Computed values

- amorphous indium gallium zinc oxide with an atomic ratio of In:Ga:Zn = 1:3:2, Ga atom (bonded to 4 O at 1.81 to 1.87 Å) (the lower in coupling of 2 such), quenched sample no. 4, free of defects: HSE06 on r2SCAN geometries (remark: such values missed their lab check; a learned potential made the glass) nuclear quadrupole coupling constant C_Q of ⁷¹Ga -11.5 MHz
- amorphous indium gallium zinc oxide with an atomic ratio of In:Ga:Zn = 2:1:1, Ga atom (bonded to 4 O; 2.78 Å from the defect) at an O vacancy holding one H (charge +1; as H on metal; the missing O was bonded to 2 In and 1 Ga; nearest metals In at 2.1 Å, In at 2.1 Å, Ga at 2.8 Å, Zn at 3.7 Å and Ga at 3.9 Å): r2SCAN meta-GGA (remark: such values missed their lab check; a learned potential made the glass; includes a lasting rearrangement of the glass) nuclear quadrupole coupling constant C_Q of ⁷¹Ga -13.5 MHz, EFG asymmetry parameter η 0.59
- amorphous InGaZnO4 of low density (5.24 g/cm³), Ga atom (bonded to 4 O; 3.24 Å from the defect) at interstitial H (charge -1; as a hydroxyl; nearest metals Zn at 2.4 Å, In at 2.6 Å, In at 3.0 Å, Ga at 3.2 Å and Ga at 3.2 Å): HSE06 on r2SCAN geometries (remark: such values missed their lab check; a learned potential made the glass; metals trap two of the electrons, and in HSE06 such forms are almost never as stable as charge +1; includes a lasting rearrangement of the glass) nuclear quadrupole coupling constant C_Q of ⁷¹Ga 15.4 MHz
- amorphous indium gallium zinc oxide with an atomic ratio of In:Ga:Zn = 4:2:3, Ga atom (bonded to 4 O at 1.81 to 1.91 Å), quenched sample no. 4, free of defects: HSE06 on r2SCAN geometries (remark: such values missed their lab check; a learned potential made the glass) nuclear quadrupole coupling constant C_Q of ⁷¹Ga 18.8 MHz